Q: What does DFT-PBEsol give for hafnium nitride (P63/mmc) (remark: doubtful)?
A: The mean magnitude of the group velocity on the Fermi surface is 6.514 10⁵ m/s.

Task: estimate the DFT-PBE result for AuCu3-type Tl3Y.
Answer: mean magnitude of the group velocity on the Fermi surface 6.602 10⁵ m/s, free-carrier plasma energy averaged over all directions 6.156 eV and product of resistivity and electron mean free path, averaged over directions 11.91 10⁻¹⁶ Ω m²

Q: What does DFT-PBE give for ordered Si0.5Ge0.5 (P63/mmc)?
A: The mean magnitude of the group velocity on the Fermi surface is 11.78 10⁵ m/s and the energy per atom referenced to the R-3m structure is 321.3 meV atom⁻¹.

Q: What does rev-vdW-DF2 give for TaSbCl (P3m1)?
A: The mean magnitude of the group velocity on the Fermi surface is 5.432 10⁵ m/s.

Task: estimate the DFT-PBE result for ZrNbN2 (P-6m2) (remark: doubtful).
Answer: mean magnitude of the group velocity on the Fermi surface 4.155 10⁵ m/s

Task: estimate the DFT-PBEsol result for TeSe3 (P4/mmm) (under uniaxial strain of +1.6% in the [001] direction, other dimensions fixed) (remark: doubtful).
Answer: mean magnitude of the group velocity on the Fermi surface 12.24 10⁵ m/s and E(ε) − E(0) 2.053 meV atom⁻¹

Q: What does DFT-PBE give for 4H-silver (remark: doubtful)?
A: The mean magnitude of the group velocity on the Fermi surface is 13.06 10⁵ m/s.

Task: estimate the DFT (LDA) result for TiNbSi2 (Cmmm) (remark: doubtful).
Answer: mean magnitude of the group velocity on the Fermi surface 4.183 10⁵ m/s

Q: What does DFT-PBE give for In2NSb (P3m1) (remark: doubtful)?
A: The mean magnitude of the group velocity on the Fermi surface is 3.585 10⁵ m/s.

Task: estimate the optB86b-vdW result for SiPd (P63/mmc) (remark: doubtful).
Answer: mean magnitude of the group velocity on the Fermi surface 6.803 10⁵ m/s

Task: estimate the DFT (LDA) result for Cu3Pt (Pm-3m) (remark: doubtful).
Answer: mean magnitude of the group velocity on the Fermi surface 6.098 10⁵ m/s

Task: estimate the DFT (LDA) result for Al2Ga (I4/mmm).
Answer: mean magnitude of the group velocity on the Fermi surface 13.05 10⁵ m/s

Task: estimate the PBEsol+SOC result for Mo2Nb (P-3m1) ((0001) biaxial strain, ε = +2.4%) (remark: doubtful).
Answer: mean magnitude of the group velocity on the Fermi surface 7.107 10⁵ m/s

Q: What does DFT-PBEsol give for ordered Hf0.5Ti0.5Si (Cmmm) (under 20 GPa pressure) (remark: doubtful)?
A: The mean magnitude of the group velocity on the Fermi surface is 4.784 10⁵ m/s.

Task: estimate the DFT-PBE result for iron monosilicide (Pm-3m).
Answer: mean magnitude of the group velocity on the Fermi surface 2.485 10⁵ m/s

Task: estimate the LDA (VWN) result for CsCl-type AlIr (remark: doubtful).
Answer: mean magnitude of the group velocity on the Fermi surface 3.563 10⁵ m/s